[r²SCAN+rVV10 on r²SCAN geometries] AlN (aluminum nitride) (P6_3mc), brittle cleavage on a (10-10) plane containing an interstitial nickel layer, wurtzite, 1.62 Ni atoms/nm² (1 per 4 primitive surface cells), charge-neutral supercell, cleaved across an interlayer spacing of 1.79 Å, both faces terminated by Al and N (remark: not checked against measurements; may be of another magnetic state): change in the rigid work of separation per Ni atom (from the pure crystal's) = -1.85 eV, peak traction (in rigid separation, estimated at r2SCAN's peak opening) = 39.2 GPa, relative change in the peak traction (from the pure crystal's, estimated at r2SCAN's peak opening) = -13.5 %